Calculated properties

| compound | space group | theory | computed band-gap energy [eV] |
|---|---|---|---|
| Co2Be2B | P-3m1 | PBEsol | 0.00 |
| tetragonal BaLa2MnSeS4 | I4/mcm, #140 | HSE06 | 2.08 |
| trigonal Y3AgCuAuTe6 | P3m1, #156 | HSE06 | 0.93 |
| orthorhombic Ba2GeAs2P2 | I212121, #24 | HSE06 | 1.23 |